{"compound": "O vacancy with 2 La in place of 2 Hf beside it near the interface of amorphous HfO2 on monolayer WS2", "system": "1.1 Å into the amorphous HfO2 from interface 1", "method": "TASK", "remark": "one site in one model; one charge is only metastable; a nearby site is lower; a lower state of another sort isn't counted; the same calculation in HSE06 missed its lab check", "Et − EV (+1/0, ML WS2) [eV]": -0.63}